DFT results

## NaPS [P21/m, #11]
DFT-HSE06 results
theoretical smallest direct gap: 1.298 eV
hole mass (harmonic mean over directions): 0.474 m_e

## BeHg4Se5 [I-4, #82]
r²SCANh results
theoretical smallest direct gap: 0.618 eV

## Rb2AgRhH6 [P-3m1, #164], -3% (0001) biaxial strain
DFT (LDA) results
theoretical smallest direct gap: 2.086 eV

## TaGaSeCl4 [C2, #5]
r²SCAN+rVV10 results
theoretical smallest direct gap: 2.125 eV

## ordered Si0.5Sn0.5 [P-6m2, #187], +1% (0001) biaxial strain
M06-SX results
theoretical smallest direct gap: 0.554 eV

## Li2Cd2PSb [R3m, #160]
PBEsol0 results
theoretical smallest direct gap: 0.950 eV

## K2Ag2ThS4 [C2/m, #12], +1.6% strain applied along the [100] axis
B3PW91 results
theoretical smallest direct gap: 2.838 eV

## ordered Cs0.25K0.75H [I4/mmm, #139], under an applied pressure of 1.5 GPa
DFT-r2SCAN results
theoretical smallest direct gap: 2.823 eV